PBEsol gives the (100) face of BaZn2Al5 in Immm (d_slab = 6.3 Å) a surface energy of 0.81 J/m^2.
HSE06 gives a (110)-oriented film of Ru2Rh2NiAl5 (thickness ≈ 8 Å, Pt substituted for the outermost Ru) (remark: doubtful) a near-Fermi-level density of states (DOS, window half-width ≈ 0.2 eV) of 0.269 states/eV per atom.